Computed values

amorphous InGaZnO4, Ga atom (bonded to 5 O; 3.83 Å from the defect) at an O vacancy (charge +2; the missing O was bonded to 1 In and 3 Zn; nearest metals Zn at 2.0 Å, Zn at 2.1 Å, In at 2.3 Å, Zn at 2.6 Å and In at 3.2 Å) by LAK on r2SCAN geometries (remark: such values missed their lab check; a learned potential made the glass) => ⁷¹Ga quadrupolar coupling constant C_Q -20.2 MHz